{"compound": "Am₃PbI₈", "space_group": "P3m1, trigonal", "method": "r²SCAN+rVV10", "mean electron mass [electron masses]": 0.45}
{"compound": "BeMgSi₂P₄", "space_group": "I4̄, tetragonal", "method": "DFT (r2SCAN)", "mean electron mass [electron masses]": 0.39}
{"compound": "PuKSe₄", "space_group": "P4/nbm, tetragonal", "method": "r²SCAN+rVV10", "mean electron mass [electron masses]": 6.00}
{"compound": "BiWSbO6", "space_group": "C2", "method": "DFT (r2SCAN)", "mean electron mass [electron masses]": 1.50}
{"compound": "YNaP₂O₇", "space_group": "P2₁, monoclinic", "method": "DFT (r2SCAN)", "mean electron mass [electron masses]": 0.56}
{"compound": "ThMn₃Ba₄O₁₂", "space_group": "R3̄m, rhombohedral", "method": "r²SCAN+U", "mean electron mass [electron masses]": 27.00}
{"compound": "Bi₃LuO₄Cl₄", "space_group": "Amm2, orthorhombic", "method": "r²SCAN+rVV10", "mean electron mass [electron masses]": 0.36}
{"compound": "AuScOSe", "space_group": "P2221", "method": "DFT (r2SCAN)", "mean electron mass [electron masses]": 1.80}
{"compound": "Cs3ZrOF5", "space_group": "I4mm", "method": "DFT (r2SCAN)", "mean electron mass [electron masses]": 0.50}
{"compound": "CuLi₄O₃", "space_group": "Cc, monoclinic", "method": "DFT (r2SCAN)", "mean electron mass [electron masses]": 49.00}
{"compound": "Li₃N₂H₁₆B₃", "space_group": "P2₁, monoclinic", "method": "DFT (r2SCAN)", "mean electron mass [electron masses]": 1.00}
{"compound": "PbNiSe₂O₆", "space_group": "Cmc2₁, orthorhombic", "method": "r²SCAN+U", "mean electron mass [electron masses]": 4.90}